Calculated properties

| Crystal | Case | Functional | Remark | Result |
|---|---|---|---|---|
| an isolated pair of neutral Cu and As atoms | lowest electronic state found | scalar-relativistic r²SCAN | - | highest occupied molecular orbital energy at a separation of 0.6 Å -6.68 eV; highest occupied molecular orbital energy at a separation of 0.7 Å -6.63 eV; highest occupied molecular orbital energy at a separation of 0.8 Å -7.10 eV; highest occupied molecular orbital energy at a separation of 0.9 Å -5.85 eV; highest occupied molecular orbital energy at a separation of 1 Å -5.50 eV; highest occupied molecular orbital energy at a separation of 1.1 Å -5.16 eV |
| InGaZnO4 (amorphous, quench rate = 3 K/ps) | Zn atom (bonded to 4 O; 2.73 Å from the defect) at an O vacancy (charge 0; the missing O was bonded to 3 In and 1 Zn; nearest metals In at 1.4 Å, In at 2.0 Å, In at 2.7 Å, Zn at 2.7 Å and Ga at 3.1 Å) | LAK on r²SCAN geometries | such values missed their lab check; a learned potential made the glass; it may ionize in a larger cell | C_Q(⁶⁷Zn) 21.5 MHz |
| two-atom system of uncharged Sn and W in free space | lowest electronic state found, relative to the separate atoms | scalar-relativistic CCSD(T) | not checked against measurements | interaction potential at an internuclear distance of 0.45 Å 5634.0 eV; interaction potential at an internuclear distance of 1 Å 282.0 eV |
| amorphous SiO2 with 4.1 OH per nm² | band of the bend of OH bonded to Si (mixed with the motion of the slab's own bonds; Si-O stretch of OH bonded to Si; the 3rd highest in wavenumber of 4 such; one mode per cell) at the reacting site before the step O-H* + SiMe2(NMe2)2 → O-SiMe(NMe2)2* + CH4, 1.5 nm² cell | r²SCAN+rVV10 | such values missed their lab check in r2SCAN+rVV10; one small patch, and a learned potential made the glass; less sure, as it couples to atoms that were held | harmonic frequency 870 cm-1 |
| the reaction RuO4* → RuO3* + O* on Ru(0001) precovered with 5.9 CO per nm² | 1.02 nm² cell | optB88-vdW//rev-vdW-DF2 | the same calculation in rev-vdW-DF2 missed its lab check on clean surfaces' barriers | saddle-point energy with respect to the gaseous reactant -3.93 eV |
| silicon | (H_i–Ag_Si) defect complex, net spin 1 μB at charge +1 and 2 μB at charge 0 | HSE | the spin is unsure | charge-state transition level (0/+1) referenced to the VBM 0.20 eV; charge-state transition level (0/+1) under the CBM 0.94 eV |
| amorphous In-Ga-O with In:Ga = 1:1 | Ga atom (bonded to 5 O; 3.93 Å from the defect) at interstitial H (charge -1; as a hydroxyl; nearest metals Ga at 2.4 Å, In at 2.6 Å, In at 2.7 Å, Ga at 2.8 Å and Ga at 2.9 Å) | r²SCAN | such values missed their lab check; a learned potential made the glass; the structure isn't a minimum in HSE06; metals trap two of the electrons, and in HSE06 such forms are almost never as stable as charge +1; includes a lasting rearrangement of the glass | C_Q(⁷¹Ga) -11.3 MHz; asymmetry parameter η of the electric field gradient tensor 0.88 |
| amorphous InGaZnO_x (In/Ga/Zn molar ratio 10/1/1) | In atom (bonded to 6 O at 2.07 to 2.33 Å), defect-free, quenched sample 1 | LAK on r²SCAN geometries | such values missed their lab check, which had only other elements; a learned potential made the glass | quadrupole coupling constant C_Q of ¹¹⁵In 152 MHz |